At the r2SCAN level, TiTaC$_{2}$ (R$\bar{3}$m) shows a crystallographic density D$_{x}$ of 9.824 g cm⁻³, a mean NN distance of 2.198 Å, a unit-cell edge length a of 3.118 Å, a unit-cell parameter c of 15.23 Å and a mean distance d$_{avg}$ of the 6 nearest atoms from the Ti site of 2.193 Å. At the LDA level, K$_{2}$TaVS$_{6}$ (P4/mmm) shows a crystallographic density D$_{x}$ of 4.061 g cm⁻³, a mean NN distance of 2.510 Å, a unit-cell edge length a of 4.697 Å, a unit-cell parameter c of 9.312 Å and a mean distance d$_{avg}$ of the 6 nearest atoms from the V site of 2.323 Å. Experiment gives In (A6, I4/mmm) a density of 7.31 g/cm³ (298 K). According to PBE, In (indium metal) (I4$_{1}$/amd) (remark: doubtful) has a crystallographic density D$_{x}$ of 6.641 g cm⁻³. Measurements on NaCrO2 (R-3m) find a = 2.96, c = 15.94 Å (O3). According to PBEsol, O3-sodium chromium oxide has a crystallographic density D$_{x}$ of 4.364 g cm⁻³, a mean NN distance of 2.095 Å, a unit-cell edge length a of 2.989 Å, a unit-cell parameter c of 15.79 Å and a mean distance d$_{avg}$ of the 6 nearest atoms from the Cr site of 2.008 Å. At the PBE level, In$_{2}$PAs (P3m1) shows a crystallographic density D$_{x}$ of 4.973 g cm⁻³, a mean NN distance of 2.610 Å, a unit-cell edge length a of 4.285 Å, a unit-cell parameter c of 7.045 Å and a mean distance d$_{avg}$ of the 4 nearest atoms from the In site of 2.631 Å. According to PBEsol, Sr3MgFe2O6 (P4/mmm) has a crystallographic density D$_{x}$ of 5.202 g cm⁻³, a mean NN distance of 2.112 Å, a unit-cell edge length a of 3.919 Å, a unit-cell parameter c of 10.29 Å and a mean distance d$_{avg}$ of the 4 nearest atoms from the Mg site of 1.960 Å. As measured, Si (α) has a density of 2.33 g/cm³ (298 K). At the PBE level, beta-tin Si (I41/amd) shows a crystallographic density D$_{x}$ of 3.040 g cm⁻³, a mean NN distance of 2.505 Å, a unit-cell edge length a of 4.835 Å, a unit-cell parameter c of 2.626 Å and a mean distance d$_{avg}$ of the 6 nearest atoms from the Si site of 2.545 Å. At the r2SCAN level, In$_{3}$AlP$_{4}$ (Pm) shows a crystallographic density D$_{x}$ of 4.237 g cm⁻³, a mean NN distance of 2.459 Å, a unit-cell edge length a of 6.714 Å, a b-axis length of 4.084 Å, a unit-cell parameter c of 7.079 Å and a lattice parameter β (conventional cell) of 90.06 degrees. Experiment gives GeTe (Fm-3m) a density of 6.14 g/cm³ (halite) and a = 5.996 Å (rock salt). According to r2SCAN, cubic GeTe (Fm-3m) has a crystallographic density D$_{x}$ of 6.242 g cm⁻³, a mean NN distance of 2.986 Å, a unit-cell edge length a of 5.973 Å and a mean distance d$_{avg}$ of the 6 nearest atoms from the Te site of 2.986 Å. According to PBEsol, LiCuB$_{2}$C$_{2}$ (Imm2) has a crystallographic density D$_{x}$ of 3.993 g cm⁻³, a mean NN distance of 1.753 Å, a unit-cell edge length a of 2.766 Å, a unit-cell parameter c of 4.732 Å and a mean distance d$_{avg}$ of the 18 nearest atoms from the Cu site of 2.575 Å. According to PBEsol, TiTa2C3 (Cmcm) has a crystallographic density D$_{x}$ of 11.59 g cm⁻³, a mean NN distance of 2.183 Å, a unit-cell edge length a of 4.396 Å, a b-axis length of 13.20 Å, a unit-cell parameter c of 4.406 Å and a mean distance d$_{avg}$ of the 6 nearest atoms from the Ti site of 2.194 Å. At the PBEsol level, NaWO$_{2}$ (R$\bar{3}$m) shows a crystallographic density D$_{x}$ of 9.650 g cm⁻³, a mean NN distance of 2.175 Å, a unit-cell edge length a of 2.811 Å, a unit-cell parameter c of 18.02 Å and a mean distance d$_{avg}$ of the 6 nearest atoms from the W site of 2.138 Å.